Calculated properties

Crystal & Space group & System & Theory & Remark & Surface energy [J/m2] \\
\hline
Cd₃Zn₂SeTe₄ & R3m & (112̄0) facet, t_film = 8.8 Å & Stillinger-Weber (force field) & - & 0.65 \\
Ga2SSeTe & Cm & (010) surface, 3.9 Å film & HSE06 & - & 0.23 \\
ScZrSi & P4/nmm & (100) facet, t_film = 4.0 Å & SOGGA & doubtful: it includes the strain energy of another functional's geometry & 1.67 \\
In2Al3P4Sb & R3m & (11-20) surface, 6.1 Å film & PET-MAD-S 1.6 (machine-learned potential) & - & 0.78 \\